First-principles data

* CaSn4Te5 (I4/mmm): rev-vdW-DF2 net magnetic moment μ 0.00 μB per atom
* Cs16Cu16TeSe15 (Fmm2): HSEsol net magnetic moment μ 0.00 μB per atom
* N2NbZr (R-3m, #166): DFT-r2SCAN net magnetic moment μ 0.00 μB per atom
* CuF6Pb (P-1, #2): r2SCAN+U+rVV10 net magnetic moment μ 0.00 μB per atom
* Pt2Te (P63/mmc, #194): DFT-r2SCAN net magnetic moment μ 0.00 μB per atom
* YTa3O9 (P21/m): DFT (LDA) net magnetic moment μ 0.00 μB per atom
* Mg7Cd (P-6m2): DFT-r2SCAN net magnetic moment μ 0.00 μB per atom
* KO4PrTi (P-421m, #113): DFT-r2SCAN (remark: 4f moments left out) net magnetic moment μ 0.00 μB per atom
* B2CS (I-42d, #122): r2SCAN+rVV10 net magnetic moment μ 0.00 μB per atom
* AuInTe2 (I-42m): r2SCAN+rVV10 net magnetic moment μ 0.00 μB per atom
* LiAgTiF6 (P321): DFT-r2SCAN net magnetic moment μ 0.00 μB per atom
* B1 scandium monoselenide: DFT-PBEsol net magnetic moment μ 0.00 μB per atom